Relaxed structures from a DFT study of these cases:
- off-center H on Ru's site in Ru (P63/mmc)
- interstitial H in Ru (P63/mmc)

They can include metastable forms and reference structures, such as a clean host or a free molecule. Learned potentials proposed many of the starting structures, and made any amorphous part.

A periodic cell (HRu215), relaxed in r2SCAN:
216
Lattice="12.1703 -7.0265 0 0 -14.0531 0 0 0 -17.0541" pbc="T T T"
Ru 8.108 -17.173 -15.988
Ru 10.818 -17.176 -15.98
Ru 9.478 -14.855 -15.989
Ru 4.06 -14.836 -15.987
Ru 6.762 -14.833 -15.989
Ru 2.705 -12.492 -15.98
Ru 5.384 -12.492 -15.989
Ru 8.114 -12.492 -15.987
Ru 10.817 -12.492 -15.989
Ru 6.762 -10.15 -15.989
Ru 1.352 -10.149 -15.98
Ru 4.062 -10.146 -15.988
Ru 9.478 -10.128 -15.989
Ru 0 -7.804 -15.987
Ru 2.692 -7.829 -15.989
Ru 5.409 -7.806 -15.989
Ru 8.11 -7.809 -15.987
Ru 10.818 -7.807 -15.98
Ru 1.353 -5.465 -15.989
Ru 4.057 -5.465 -15.987
Ru 6.786 -5.465 -15.989
Ru 9.466 -5.465 -15.98
Ru 0 -3.129 -15.988
Ru 2.692 -3.101 -15.989
Ru 5.408 -3.124 -15.989
Ru 1.352 -0.781 -15.98
Ru 10.848 -20.282 -13.865
Ru 9.471 -17.959 -13.864
Ru 2.709 -15.615 -13.855
Ru 5.412 -15.616 -13.856
Ru 8.114 -15.615 -13.854
Ru 10.82 -15.61 -13.855
Ru 1.323 -13.255 -13.865
Ru 4.059 -13.276 -13.855
Ru 6.757 -13.27 -13.859
Ru 9.466 -13.277 -13.859
Ru 0 -10.964 -13.865
Ru 2.7 -10.933 -13.864
Ru 5.408 -10.931 -13.854
Ru 8.117 -10.928 -13.859
Ru 10.818 -10.929 -13.854
Ru 1.35 -8.584 -13.855
Ru 4.056 -8.588 -13.854
Ru 6.758 -8.59 -13.856
Ru 9.461 -8.588 -13.855
Ru 2.704 -6.25 -13.859
Ru 0 -6.242 -13.856
Ru 5.413 -6.244 -13.859
Ru 8.111 -6.25 -13.855
Ru 1.352 -3.903 -13.854
Ru 4.053 -3.901 -13.859
Ru 6.762 -3.904 -13.854
Ru 0 -1.556 -13.864
Ru 8.115 -17.177 -11.728
Ru 10.824 -17.178 -11.732
Ru 1.353 -14.828 -11.732
Ru 4.057 -14.834 -11.727
Ru 6.762 -14.833 -11.723
Ru 9.466 -14.835 -11.725
Ru 0 -12.492 -11.735
Ru 2.7 -12.496 -11.732
Ru 5.408 -12.491 -11.725
Ru 8.114 -12.492 -11.725
Ru 10.817 -12.491 -11.723
Ru 1.347 -10.151 -11.732
Ru 4.055 -10.15 -11.728
Ru 6.761 -10.15 -11.723
Ru 9.466 -10.149 -11.725
Ru 0 -7.807 -11.727
Ru 2.704 -7.808 -11.725
Ru 5.409 -7.807 -11.723
Ru 8.113 -7.808 -11.727
Ru 10.817 -7.801 -11.732
Ru 1.353 -5.465 -11.723
Ru 4.057 -5.465 -11.725
Ru 6.762 -5.465 -11.725
Ru 9.47 -5.469 -11.732
Ru 0 -3.121 -11.728
Ru 2.704 -3.122 -11.725
Ru 5.409 -3.124 -11.723
Ru 9.468 -17.958 -9.605
Ru 5.409 -15.615 -9.592
Ru 8.115 -15.616 -9.594
Ru 10.818 -15.616 -9.594
Ru 1.351 -13.272 -9.597
Ru 4.056 -13.271 -9.594
Ru 6.761 -13.273 -9.592
Ru 9.467 -13.272 -9.592
Ru 0 -10.931 -9.597
Ru 2.702 -10.932 -9.605
Ru 5.407 -10.931 -9.594
Ru 8.113 -10.929 -9.592
Ru 10.818 -10.928 -9.594
Ru 1.353 -8.589 -9.594
Ru 4.055 -8.589 -9.594
Ru 6.761 -8.588 -9.592
Ru 9.467 -8.588 -9.594
Ru 0 -6.246 -9.592
Ru 2.703 -6.246 -9.592
Ru 5.409 -6.247 -9.592
Ru 8.114 -6.245 -9.594
Ru 10.819 -6.245 -9.597
Ru 1.352 -3.902 -9.594
Ru 4.058 -3.903 -9.592
Ru 6.763 -3.904 -9.594
Ru 0 -1.559 -9.605
Ru 2.703 -1.561 -9.594
Ru 8.117 -17.178 -7.461
Ru 10.819 -17.178 -7.461
Ru 1.352 -14.832 -7.461
Ru 4.057 -14.834 -7.462
Ru 6.762 -14.835 -7.461
Ru 9.467 -14.835 -7.462
Ru 0 -12.492 -7.459
Ru 2.703 -12.492 -7.461
Ru 5.408 -12.492 -7.462
Ru 8.114 -12.492 -7.461
Ru 10.819 -12.491 -7.461
Ru 1.351 -10.151 -7.461
Ru 4.053 -10.152 -7.461
Ru 6.76 -10.149 -7.461
Ru 9.466 -10.148 -7.462
Ru 0 -7.807 -7.462
Ru 2.704 -7.808 -7.462
Ru 5.409 -7.808 -7.461
Ru 8.114 -7.807 -7.462
Ru 10.819 -7.805 -7.461
Ru 1.351 -5.464 -7.461
Ru 4.057 -5.465 -7.461
Ru 6.763 -5.465 -7.462
Ru 9.468 -5.465 -7.461
Ru 0 -3.119 -7.461
Ru 2.704 -3.122 -7.462
Ru 5.41 -3.123 -7.461
Ru 9.468 -17.958 -5.32
Ru 5.409 -15.615 -5.33
Ru 8.114 -15.616 -5.328
Ru 10.817 -15.615 -5.33
Ru 1.351 -13.272 -5.324
Ru 4.057 -13.271 -5.33
Ru 6.761 -13.273 -5.33
Ru 9.467 -13.272 -5.33
Ru 0 -10.931 -5.324
Ru 2.703 -10.931 -5.32
Ru 5.408 -10.93 -5.328
Ru 8.113 -10.93 -5.33
Ru 10.819 -10.929 -5.328
Ru 1.353 -8.589 -5.33
Ru 4.056 -8.589 -5.328
Ru 6.761 -8.588 -5.33
Ru 9.467 -8.589 -5.33
Ru 0 -6.246 -5.33
Ru 2.704 -6.245 -5.33
Ru 5.409 -6.247 -5.33
Ru 8.113 -6.245 -5.33
Ru 10.819 -6.245 -5.324
Ru 1.352 -3.902 -5.328
Ru 4.058 -3.903 -5.33
Ru 6.763 -3.904 -5.328
Ru 0 -1.559 -5.32
Ru 2.703 -1.562 -5.33
Ru 8.116 -17.177 -3.193
Ru 10.817 -17.175 -3.198
Ru 4.056 -14.834 -3.197
Ru 6.761 -14.833 -3.197
Ru 9.466 -14.833 -3.197
Ru 0 -12.492 -3.181
Ru 2.706 -12.492 -3.198
Ru 5.409 -12.492 -3.197
Ru 8.114 -12.492 -3.197
Ru 10.818 -12.492 -3.197
Ru 4.055 -10.151 -3.193
Ru 1.353 -10.148 -3.198
Ru 6.762 -10.15 -3.197
Ru 9.465 -10.149 -3.197
Ru 0 -7.808 -3.197
Ru 2.704 -7.807 -3.197
Ru 5.409 -7.807 -3.197
Ru 8.114 -7.807 -3.197
Ru 10.817 -7.808 -3.198
Ru 1.353 -5.465 -3.197
Ru 4.057 -5.465 -3.197
Ru 6.761 -5.466 -3.197
Ru 9.464 -5.465 -3.198
Ru 0 -3.121 -3.193
Ru 2.705 -3.123 -3.197
Ru 5.409 -3.123 -3.197
Ru 1.353 -0.782 -3.198
Ru 9.47 -17.959 -1.055
Ru 2.705 -15.612 -1.065
Ru 5.41 -15.615 -1.067
Ru 8.114 -15.615 -1.067
Ru 10.82 -15.616 -1.065
Ru 1.359 -13.276 -1.061
Ru 4.055 -13.274 -1.065
Ru 6.761 -13.27 -1.063
Ru 9.464 -13.274 -1.063
Ru 0 -10.923 -1.061
Ru 2.701 -10.932 -1.055
Ru 5.408 -10.931 -1.067
Ru 8.116 -10.931 -1.063
Ru 10.818 -10.929 -1.067
Ru 1.35 -8.589 -1.065
Ru 4.056 -8.589 -1.067
Ru 6.76 -8.589 -1.067
Ru 9.466 -8.585 -1.065
Ru 0 -6.244 -1.067
Ru 2.707 -6.247 -1.063
Ru 5.409 -6.243 -1.063
Ru 8.116 -6.247 -1.065
Ru 10.812 -6.249 -1.061
Ru 1.352 -3.902 -1.067
Ru 4.055 -3.905 -1.063
Ru 6.762 -3.904 -1.067
Ru 0 -1.557 -1.055
H 0 -12.492 -0.096
